Simulation summary

w-AlN by PBE+D3(BJ) => computed energy band gap 4.30 eV; vs measured: band gap = 6.2 eV (2H, direct)
tetragonal ordered PbHf0.5Ti0.5O3 in P4mm, tetragonal by PW91 => computed energy band gap 2.48 eV
orthorhombic PbHg2ZnTe4 in Pmm2, orthorhombic by GGA-PBEsol (remark: doubtful: the gap is so narrow that the bands may be crossed or inverted) => computed energy band gap 0.04 eV
monoclinic ordered SnS1.5Se0.5 in Pm, monoclinic, +3% biaxial strain in the (100) plane by PBE+D3(BJ) => computed energy band gap 0.69 eV
antifluorite Be2Si, +0.5% biaxial strain in the (001) plane by r²SCAN => computed energy band gap 0.00 eV
orthorhombic ordered Hf0.5Zr0.5O2 in Pmmn, orthorhombic, -1% uniaxial strain along [100] by AM05 => computed energy band gap 4.12 eV
orthorhombic WTiO4 in Cmmm, orthorhombic, +3% biaxial strain in the (010) plane, other dimensions held by TPSS => computed energy band gap 0.00 eV
monoclinic ordered Mg0.5Cd0.25Zn0.25Se in Cm, monoclinic by PBEsol+D3(BJ) => computed energy band gap 1.76 eV
hexagonal ordered Si0.5Sn0.5 in P63mc, hexagonal, +1% biaxial strain in the (0001) plane by GGA-PBEsol => computed energy band gap 0.00 eV
monoclinic ordered ZnSi0.5Ge0.5P2 in Pc, monoclinic, +3.6% biaxial strain in the (010) plane, other dimensions held by RPBE => computed energy band gap 0.98 eV
Ca4Bi2O in I4/mmm by GGA-PBE => computed energy band gap 0.82 eV
orthorhombic AlBP2 in Pmm2, orthorhombic by HSE06@PBE => computed energy band gap 1.05 eV
antifluorite Li2Te, +1.5% uniaxial strain along [001] by WC+SOC => computed energy band gap 2.02 eV
trigonal AgCuCl2 in P3m1, trigonal, -2.4% biaxial strain in the (0001) plane by GFN1-xTB (tight binding) => computed energy band gap 1.56 eV
hexagonal YIn2GaO6 in P-6m2, hexagonal by GGA-PBE => computed energy band gap 1.31 eV
GeTiO4 in P-4m2 by B3LYP => computed energy band gap 3.98 eV